First-principles data

Cu2Al2SSe3 in C2
functional: LDA
theoretical band gap: 1.46 eV

HfTa3C2As2 in P3m1
functional: MACE-MPA-0 (machine-learned potential)
E_form: -0.70 eV atom⁻¹

Ca3Ag2Zn2P4 in P-3m1
functional: PET-OMat-S (machine-learned potential)
volume per atom: 20.6 Å³ per atom

RbPbTlBr6 in P312
functional: r2SCAN+rVV10
E_form: -1.24 eV atom⁻¹

Fe4Al3 in I4/mmm, +1.5% uniaxial deformation along [001]
functional: r²SCAN
density of states within about 0.2 eV of the Fermi energy: 0.458 states/eV per atom
spin polarisation in the vicinity of the Fermi level: -21.89 %
highest spin moment of any atom: 2.652 μ_B
strain-induced change in total energy: 1.066 meV atom⁻¹
σ (uniaxial, tension positive): 1.817 GPa

Nb5VC6 in P-3m1
functional: PBEsol
incompressibility: 319 GPa

BaSrAu2Ga2Sn4 in Amm2
functional: rVV10
remark: doubtful: it includes the strain energy of another functional's geometry
E_form: -0.50 eV atom⁻¹

Zr4AuInN2 in P-6m2
functional: LDA
remark: doubtful: it includes the strain energy of another functional's geometry
E_form: -1.34 eV atom⁻¹

RbBiTe2 in R-3m
functional: vdW-DF2
E_form: -0.71 eV atom⁻¹

GeSiC in P3m1
functional: GFN1-xTB (tight binding)
frequency of the lowest Γ-point optical mode (negative values denote imaginary frequencies): 37.27 cm⁻¹

KNaGe2H6 in Pm
functional: r2SCAN+D3(BJ)
remark: doubtful: it includes the strain energy of another functional's geometry
E_form: -0.13 eV atom⁻¹

Be3Zn3S5Se in P3m1, biaxially strained by -1% in the (0001) plane
functional: rev-vdW-DF2
theoretical band gap: 1.95 eV

SnHfO3 in R3m, biaxially strained by -1.5% in the (0001) plane
functional: mBEEF
volume per atom: 14.0 Å³ per atom

PbSi7 in Cm
functional: HLE17
theoretical minimum direct band gap: 0.774 eV

magnesium monoxide (MgO) in P42/mnm, -1% uniaxial deformation along [110]
functional: PBEsol
frequency of the lowest Γ-point optical mode (negative values denote imaginary frequencies): 103.1 cm⁻¹
average lattice thermal conductivity at 300 K: 69.21 W m-1 K-1
lattice thermal conductivity perpendicular to the c axis at 300 K: 62.06 W m-1 K-1
phonon thermal conductivity along the c-axis at 300 K: 83.50 W m-1 K-1
isotropic average of the lattice thermal conductivity tensor at 300 K in the absence of isotopic disorder: 74.69 W m-1 K-1
experimental value: unstrained MgO (Fm-3m): thermal conductivity = 37 W/(m K) (ceramic, 300 K), thermal conductivity = 34.3 W/(m K) (298 K)

Cd2SnSiN4 in I-4
functional: PBEsol
single-crystal elastic constant C13: 131.6 GPa
single-crystal elastic constant C33: 188.8 GPa
single-crystal elastic constant C44: 93.73 GPa
VRH Poisson's ratio: 0.316
aggregate compressional wave velocity V_P: 6.063 km s⁻¹
polycrystalline transverse sound velocity: 3.146 km s⁻¹